DFT results

crystal	symmetry	system	method	remark	result
wet-chemical Si-Si bond oxidation by aqueous peracetic acid in a SiH₂(OH)-SiH₂OH cluster representing silicon	-	3 additional explicit water molecules, 1 M etchant, stepwise oxidation	ωB97M-V/SMD//B3LYP-D4	this method missed its lab check	gas-phase electronic contribution to the activation free energy at 25 °C -1.6 kJ mol⁻¹; continuum solvation contribution to the Gibbs energy of activation at 25 °C 7.3 kJ mol⁻¹; ZPE part of the Gibbs barrier (25 °C) 9.3 kJ mol⁻¹; thermal contribution to the activation enthalpy (excluding zero-point energy) at 25 °C -5.2 kJ mol⁻¹; entropic contribution (−TΔS‡) to the Gibbs free energy of activation at 25 °C 63.6 kJ mol⁻¹
Ru(0001) (clean) vs. a-HfO₂ (6.7 OH nm⁻²)	-	initial uptake of HfCl4 after the inhibitor N,N-dimethylaniline (100 Pa; a layer with a one-molecule gap in each cell wherever it stays), precursor pressure of 10 Pa	transition-state theory on rev-vdW-DF2//r2SCAN+rVV10 (no better than guessing on published processes)	this method missed its lab check on sticking probabilities; first steps on ideal surfaces, not a film's selectivity; one patch of a glass that a learned potential made; this approach missed its lab check on selectivity; uptake on HfO2 may be too high; uptake on Ru(0001) may be too high	log10(R_Ru(0001)/R_HfO₂) for uptake at 150 °C 0.0; log10(R_Ru(0001)/R_HfO₂) for uptake at 250 °C 0.0; log10(R_Ru(0001)/R_HfO₂) for uptake at 350 °C 0.0
α-cristobalite SiO₂(101) surface with 4.9 single silanol groups per nm²	-	B atom (in C6H19BHfN3O2; bonded to 2 O, and to O of the surface) of the adsorbed product of the step B-O-H* + Hf(NMe2)4 → B-O-Hf(NMe2)3* + HNMe2 (earlier: BCl3 binds at O-H and loses Cl as HCl, then H2O replaces the grafted group's Cl with OH, releasing HCl (twice)), 0.61 nm⁻² coverage	r2SCAN on r2SCAN+rVV10 geometries	the product may have lower forms	Bader atomic charge q(B) in the electronic ground state 2.37 e
atomic Cl adsorbed on bare hexagonal La2O3(0001)	-	adsorbate density 0.83 nm^-2	ωB97M-V//r2SCAN+rVV10	not checked against measurements	adsorbate binding energy E_b (more negative = stronger binding) -1.45 eV; E(adsorbate/surface) − E(surface) − ½E(Cl₂) -0.20 eV
P–Cs pair (neutral atoms, isolated)	-	lowest-lying state found, central collision (b = 0), energy in the centre-of-mass frame	scalar-relativistic MP2	not checked against measurements	distance of closest approach at 1000 eV 0.578 Å
Sb-doped zinc-blende GaN (4.17% of cations replaced)	-	relaxed lattice parameters and positions (zero stress), one Ga₄₆Sb₂N₄₈ SQS, no configurational averaging	r2SCAN+rVV10	-	average effective coordination number of Ga 4.0; mean bond distance of Ga to its bonded neighbours 1.950 Å; average effective coordination number of Sb 4.0; mean bond distance of Sb to its bonded neighbours 2.172 Å; average effective coordination number of N 3.9; mean bond distance of N to its bonded neighbours 1.954 Å
reaction Rh(cod)(Cp)* → Rh(cyclo[CCHCHCHCH])(cod)* + H* on Rh(111) precovered with 1.3 (Cp) per nm²	-	1.57 nm² cell, cod: 1,5-cyclooctadiene	rev-vdW-DF2	this method missed its lab check on clean surfaces' barriers; any barrier to entering the layer is left out	E_TS relative to the gas-phase reactant -0.88 eV
the gas-phase dissociation WH2Cl4⁻ → WH2Cl3⁻ + Cl	-	-	ωB97M-V//ωB97X-D3(BJ)	not checked against measurements	reaction energy for dissociation at 0 K 3.72 eV
polar orthorhombic (Pca21) HfO2 with Ba on 6.25% of the cation sites and compensating vacancies on 3.12% of the O sites	-	(001) film at 0% biaxial strain, one quasi-random Hf30Ba2O62 cell	PBEsol	not checked against measurements	mean static k value at fixed strain 23.0; static relative permittivity ε_r along the film normal at constant strain 24.3; average ion-clamped dielectric constant ε_∞ 5.08; long-axis (a) static dielectric constant, strain-clamped 21.3; strain-clamped static dielectric constant ε_bb 23.5; static dielectric constant along the polar c axis at fixed strain 24.3
a (001) superlattice of rutile TiO2 and ZrO2	-	1 and 1 cation planes in turn, stress-free, space group Cmc21, the ideal rutile cell's axes a ≤ b	LDA	not checked against measurements	length of lattice vector a 4.681 Å; unit cell parameter b 4.681 Å; unit cell parameter c 3.119 Å; formula-unit volume 34.16 Å³; maximum deviation from 90° of the angles between lattice vectors 1.4 °
bixbyite indium sesquioxide	Ia3̄	Fe(In), In site with O coordination number 6 and average bond distance 2.18 Å, supercell moment 3 μB for charge +2, 4 μB for charge +1, metastable atomic arrangement for charge +1	r²SCAN	-	configuration coordinate displacement ΔQ for the +2/+1 transition 2.33 amu^½ Å; largest atom displacement on changing charge state, +2/+1 0.26 Å
amorphous InGaZnO₄	-	Zn atom (with a share of the trapped electrons; neighbours O at 1.99, 1.99 and 2.19 Å; nearest metal In at 2.55 Å; 1.61 Å from the defect) at an O vacancy holding one H (charge -1; as H on metal; the missing O was bonded to 3 In and 1 Zn; nearest metals Zn at 1.6 Å, In at 1.9 Å, In at 2.4 Å, In at 2.4 Å and Ga at 3.5 Å)	LAK on r2SCAN geometries	such values missed their lab check; a learned potential made the glass; metals trap two of the electrons, and in HSE06 such forms are almost never as stable as charge +1	C_Q(⁶⁷Zn) 27.7 MHz; electric field gradient asymmetry parameter 0.41